Calculated properties

* Si(111) with a monolayer of H (one on each outermost Si atom), etch step (*Si)3Si• + CH3Cl(g) → (*Si)3SiCl + CH3(g) (the dangling bond taking Cl from CH3Cl), 1.15 nm² surface cell: transition-state theory on rev-vdW-DF2//r²SCAN+rVV10 (remark: r2SCAN+rVV10 missed its lab check on barriers; semilocal DFT tends to lower or remove radicals' barriers) log10 of the rate of crossing the barrier in s⁻¹ (from the gas at 1 Torr, per free site, 25 °C) 3.5, log10 of the rate of crossing the barrier in s⁻¹ (from the gas at 1 Torr, per free site, 250 °C) 3.5, log10 of the rate of crossing the barrier in s⁻¹ (from the gas at 1 Torr, per free site, 600 °C) 3.8, log10 of the rate constant of crossing the barrier in s⁻¹ (from the adsorbed state, 25 °C) 9.5, log10 of the rate constant of crossing the barrier in s⁻¹ (from the adsorbed state, 250 °C) 10.7
* (101) face of α-cristobalite (SiO2) bearing 4.9 single silanols (≡Si–OH) per square nanometre, reaction O-AlBr2* + H → O-AlBr* + HBr (ligand's removal by a hydrogen atom; following O-H* + AlBr3 → O-AlBr2* + HBr; the grafted Al is bonded to one O and one OH of the surface), 1.63 nm² supercell: transition-state theory on r²SCAN+rVV10 (remark: not checked against measurements; the products lie above the transition state) log10 of the rate of crossing the barrier in s⁻¹ (from the gas at 1 Torr, per free site, 100 °C) -4.4, log10 of the rate of crossing the barrier in s⁻¹ (from the gas at 1 Torr, per free site, 200 °C) -2.4, log10 of the rate of crossing the barrier in s⁻¹ (from the gas at 1 Torr, per free site, 300 °C) -1.1, log10 of the rate of crossing the barrier in s⁻¹ (from the gas at 1 Torr, per free site, 400 °C) -0.2